Simulation summary

Task: estimate the r2SCAN+rVV10 result for C18H32N4O4 (P-1).
Answer: rate of change of the band gap with pressure -40.4 meV/GPa, calculated band-gap deformation potential dE_g/d ln V 0.42 eV, calculated volume deformation potential of the minimum direct band gap 0.36 eV and bulk modulus (K) 10.4 GPa

Task: estimate the r²SCAN result for LaMg5Ga2 (Immm).
Answer: width of the photon-energy range with hyperbolic dispersion 0.00 eV and average interband contribution to Im(ε) in the 800–2500 nm range 36

Task: estimate the r²SCAN result for TiNbGaN (P-6m2).
Answer: formation enthalpy -1.07 eV/atom

Q: What does r2SCAN shifted to the HSE06 gap give for Rb3Ho(AsO4)2 (P-3m1)?
A: The static refractive index n(0) is 1.67, the optical dielectric constant is 2.78, the real refractive index (589 nm) is 1.69, the birefringence in the long-wavelength limit is 0.009, the birefringence at 589 nm is 0.009 and the Abbe no. is 56.